compound  case  functional  remark  ΔE<sub>sol</sub> (host + hexagonal La<sub>2</sub>O<sub>3</sub> + H<sub>2</sub>O → doped host + monoclinic HfO<sub>2</sub>) [eV per La]  Δ(E<sub>vac</sub>,near − E<sub>vac</sub>,far) on doping (faces near to and far from the dopants) [eV]
free-standing HfO<sub>2</sub> slab (parent phase: polar orthorhombic Pca21, orientation: (100), cation layers: 6)  polar axis c, 1×2 cell, bare, doped with 1 La for Hf and 1 interstitial H per 51 Å² cell, dopants in the outermost cation layer  r²SCAN+rVV10  not checked against measurements; the doped film is only metastable  -2.245  -1.12